Simulation summary

formula	symmetry	case	theory	result	observed
orthorhombic sodium hydroxide	#62	-	DFT-PBE	calculated lowest direct bandgap 3.10 eV	-
Ca3SiI2	P-3m1	-	r²SCAN+rVV10	maximum local moment m_max 0.12 Bohr magnetons; net magnetization 0.01 T; abs(P(E_F)) 59 %; lowest energy among non-FM spin configurations, referenced to FM 7 meV per magnetic atom	-
orthorhombic SrLaO₂Cl	#63	-	r²SCAN+D3	magnetic moment per atom 0.00 μB per atom	-
tetragonal Sr₂MnMoO₆	#139	-	DFT-r2SCAN	mass per unit volume 5.72 g/cm^3; energy above the lowest-energy combination of other phases 17 meV/atom; crystal binding energy relative to isolated atoms 5.61 eV atom⁻¹; DOS(E_F) 0.22 per eV per atom	Sr2MnMoO6 ((NH4)3FeF6 type, Fm-3m): density 5.516 g/cm³ (X-ray density)
Cs2CdGe	P-6m2	-	DFT-r2SCAN	heat of formation -0.04 eV atom⁻¹	-
hexagonal Na₂MgSn	#194	-	DFT-PBE	calculated band gap E_g 0.00 eV	-
hexagonal TiMnGa	#194	-	DFT-PBE	heat of formation -0.30 eV atom⁻¹	-
tetragonal Ni₂CoF₆	#136	-	DFT-r2SCAN	maximum local moment m_max 2.59 Bohr magnetons; net magnetization 0.00 T; lowest energy among non-FM spin configurations, referenced to FM -26 meV per magnetic atom	-
Na2BeCl4	Fddd	-	DFT-r2SCAN	heat of formation -1.90 eV atom⁻¹	Na2BeCl4 (phase not stated): formation enthalpy -1324.2 kJ/mol (298 K)
SrP2N4	I-4	-	DFT-r2SCAN	magnetic moment per atom 0.00 μB per atom	-
Rh3Te8	R-3	-	DFT-PBE	mean atomic volume 25.2 A^3/atom	-
hexagonal ScNi₂Zn₃	#191	-	DFT-r2SCAN	bulk modulus 125 GPa	-
MoOs5Si4	P4/mmm	-	DFT-r2SCAN	heat of formation -0.27 eV atom⁻¹	-
orthorhombic RbLuCdF₆	#74	-	DFT-r2SCAN	magnetic moment per atom 0.00 μB per atom	-
cubic CoSBr	#216	-	DFT-HSE06	calculated lowest direct bandgap 2.31 eV	-
orthorhombic Ca₆PtCd₃	#71	-	DFT-r2SCAN	heat of formation -0.44 eV atom⁻¹	-
rhombohedral Ga₃Al₅O₁₂	#146	-	DFT-r2SCAN	mean atomic volume 8.9 A^3/atom	-
tetragonal KNi₄As₃	#123	-	DFT-r2SCAN	calculated band gap E_g 0.00 eV	-
orthorhombic Rb₂NaOsO₆	#42	species: Na	DFT-r2SCAN	energy released upon reaction with solid Na 2.52 eV atom⁻¹; first-step mass gain due to Na uptake 7.2 %	-
orthorhombic CuCoMnO₄	#74	-	r²SCAN+U	maximum local moment m_max 3.02 Bohr magnetons; net magnetization 0.51 T; abs(P(E_F)) 100 %; lowest energy among non-FM spin configurations, referenced to FM 24 meV per magnetic atom	-
hexagonal RuBe₂	#189	-	DFT-r2SCAN	mass per unit volume 6.26 g/cm^3; energy above the lowest-energy combination of other phases 357 meV/atom; crystal binding energy relative to isolated atoms 4.61 eV atom⁻¹; DOS(E_F) 0.46 per eV per atom	-
LuBi2Se4Cl	C2/m	-	DFT-HSE06	calculated lowest direct bandgap 2.40 eV	-
orthorhombic palladium chloride	#74	-	r²SCAN+rVV10	calculated band gap E_g 0.96 eV	-
GaVMoO7	Pm	-	DFT-PBE	mass per unit volume 1.76 g/cm^3; energy above the lowest-energy combination of other phases 36 meV/atom; crystal binding energy relative to isolated atoms 5.65 eV atom⁻¹	-